Simulation summary

Li4OI2 [I4/mmm] by r2SCAN+rVV10 -> G 18 GPa, Young's modulus 43 GPa
HfSb [P213] by r2SCAN+rVV10 -> cell volume per atom 22 A^3/atom